Calculated properties

HSE06 on r2SCAN geometries run on amorphous multicomponent oxide with In, Ga and Zn cations in a mole ratio of 1:4:1, O atom (neighbours Ga at 1.82 Å (which has 3 O), Ga at 1.85 Å (4 O), Zn at 2.10 Å (5 O); 3.15 Å from the defect) at an O vacancy (charge +1; the missing O was bonded to 3 Ga; nearest metals Ga at 1.7 Å, Ga at 1.9 Å, Ga at 2.6 Å, Zn at 3.4 Å and Ga at 3.4 Å) (remark: not checked against measurements; a learned potential made the glass; this form is never the stable one in HSE06) finished: isotropic ¹⁷O hyperfine constant a_iso = -15.7 MHz, ¹⁷O hyperfine coupling A_xx (smallest-magnitude principal value) = -2.0 MHz, ¹⁷O hyperfine tensor eigenvalue of second-largest magnitude = -2.1 MHz, ¹⁷O hyperfine principal value (largest in magnitude) = -43.0 MHz
LC-ωPBE-D3(BJ)/SMD//B3LYP-D4 with no outer waters run on the aqueous conversion of [BiF2(H2O)5]⁺ (distorted pentagonal bipyramidal, singlet) to [BiF2(H2O)3]⁺ (square pyramidal, singlet), balanced by liquid water (remark: not checked against measurements) finished: standard-state Gibbs free energy change (25 °C) = -8.7 kJ mol⁻¹